According to PBEsol, Mg7S3Te4 [Imm2, no. 44] has a bulk modulus of 42 GPa.
At the HSE06 level, MoTi2Mg [P4/mmm, no. 123] shows a bulk modulus of 100 GPa.
According to SevenNet-l3i5 (machine-learned potential), In4NP2Sb [P-4m2, no. 115] has a bulk modulus of 61 GPa.
At the PBEsol level, GaPdRhCa2 [Imm2, no. 44] shows a bulk modulus of 77 GPa.
At the LDA level, ordered Ba0.5Ca0.5F [R-3m, no. 166] shows a bulk modulus of 54 GPa.
According to PET-OMat-S (machine-learned potential), ZnNiPtCd [I-4m2, no. 119] has a bulk modulus of 139 GPa.
At the SevenNet-0 (machine-learned potential) level, Ag4CuRh [Pmmm, no. 47] shows a bulk modulus of 97 GPa.
According to PBEsol, Hf2PbSrO6 [Imm2, no. 44] has a bulk modulus of 166 GPa.
At the HISS level, ReCrB2 [Amm2] shows a bulk modulus of 375 GPa.
According to PBEsol, GeSi2C2Sn [P3m1] has a bulk modulus of 119 GPa.
According to PET-MAD-S 1.6+D3(BJ) (machine-learned potential), ordered In0.875Al0.125P [R3m, no. 160] has a bulk modulus of 69 GPa.
According to PET-MAD-S 1.6 (machine-learned potential), In3Cu3Au2AgY3 [Imm2, no. 44] has a bulk modulus of 78 GPa.
At the EAM (force field) level, PdMo8 [I4/mmm, no. 139] shows a bulk modulus of 239 GPa.
According to PET-OMAD-S (machine-learned potential), SnTi3C [Pm-3m, no. 221] has a bulk modulus of 149 GPa.
At the PBEsol level, AlB2P2As [Imm2, no. 44] shows a bulk modulus of 122 GPa.
According to HSE06+D3(BJ), WZrS4 [P-6m2, no. 187] has a bulk modulus of 63 GPa.